Calculated properties

SnCa2I3 (space group P3m1); r2SCAN+rVV10; mass fraction released as I in the first step 21.9 %